DFT results

Task: estimate the r2SCAN (on a learned potential's structures, which DFT didn't relax again where its forces were small, with any size correction from that potential's own relaxations) result for VB3 in C2/m (ion: Cu, by: interstitial, directions: 1).
Answer: migration barrier for interstitial Cu along the easiest path 1.45 eV

Task: estimate the r²SCAN result for TiGe in Pnma.
Answer: resistivity times mean free path 44.8 10⁻¹⁶ Ω m², resistivity times mean free path, along the best axis 43.7 10⁻¹⁶ Ω m², resistivity times mean free path, along the worst axis 45.8 10⁻¹⁶ Ω m² and spin polarisation of the current, negative for the minority spin 0.00 %

Task: estimate the r²SCAN result for a (111) slab of Sr2CaAlO4F in Fmmm.
Answer: surface energy 0.94 J/m2

Task: estimate the r²SCAN result for Ni7Ir3 in C2/m.
Answer: elongation of the equilibrium shape 1.009, flatness of the equilibrium shape 1, mean surface energy of the equilibrium shape 2.20 J/m², formation energy of a 5 nm particle 0.252 eV per atom and sphericity of the equilibrium shape 0.91

Task: estimate the r²SCAN result for LaIrIn4 in Pmma.
Answer: density 9.27 g/cm³, energy above competing phases 30 meV/atom, cohesive energy 3.99 eV/atom and states at Fermi level 0.26 per eV per atom

Q: What does r2SCAN+rVV10 give for WC-type RuB?
A: The calculated band gap is 0.00 eV.

Task: estimate the G₀W₀@r2SCAN result for ScInS3 in I4_1md (start: r²SCAN).
Answer: least direct gap by G0W0 from r2SCAN 2.34 eV and excess of the least direct gap over the band gap by G0W0 from r2SCAN 0.02 eV

Task: estimate the r²SCAN result for Mg3SeS2 in P-3m1.
Answer: volume 18.5 Å³/atom

Task: estimate the r²SCAN result for MnNi5 in Cmmm.
Answer: bulk modulus 197 GPa

Task: estimate the r²SCAN result for a (010) slab of ThCu3 in Cmcm.
Answer: adsorption energy of F by r2SCAN -2.846 eV

Q: What does r²SCAN give for Fe3GaN in R-3m?
A: The density is 7.49 g/cm³, the energy above competing phases is 175 meV/atom, the cohesive energy is 4.41 eV/atom and the states at Fermi level is 0.19 per eV per atom.

Q: What does r2SCAN, of the electrons alone, at long wavelengths give for AsSe2 in C2?
A: The birefringence is 0.886 and the refractive index is 3.073.

Q: What does r2SCAN, against HSE06's band edges give for interstitial Cl in Ga4GeSb2Se in I-42m?
A: The defect's donor level, below the conduction-band bottom is 0.17 eV, the defect's acceptor level, above the valence-band top is 0.49 eV and the defect's deepest level, from the nearer band edge is 0.17 eV.

Task: estimate the r2SCAN+rVV10 result for Na2Cd(SO4)2 in C2/c.
Answer: mean electron effective mass 0.57 m_e

Q: What does r²SCAN give for ZnAlAsS in Pmm2?
A: The calculated least direct gap is 1.34 eV.

Task: estimate the r2SCAN+rVV10, with faces that a learned potential relaxed and DFT didn't result for Gd3YO6 in R-3.
Answer: formation energy of a 5 nm particle, from slabs that a learned potential relaxed and DFT didn't -3.623 eV per atom